DFT results

Formula & Space group & Theory & Result \\
\hline
AgCa$_{2}$N$_{2}$Ni & No. 47 & r²SCAN & interband ε2 (0.5 eV) 0.11; interband ε2 (0.75 eV) 0.28; interband ε2 (1 eV) 1.9; interband ε2 (1.25 eV) 2.4; interband ε2 (1.5 eV) 2.7; interband ε2 (2 eV) 4.4 \\
K2TlMnBr6 & P-1 & HSE & computed band gap 0.57 eV \\
F$_{6}$LiRbSe & No. 149 & r²SCAN & energy above hull 100 meV/atom; cohesive energy 3.48 eV/atom; density 3.18 g/cm³ \\
I$_{6}$In$_{3}$K$_{2}$Na & No. 12 & r²SCAN+rVV10 & energy above hull 48 meV/atom; cohesive energy 2.66 eV/atom; density 4.12 g/cm³; formation energy with spin-orbit coupling -1.007 eV/atom \\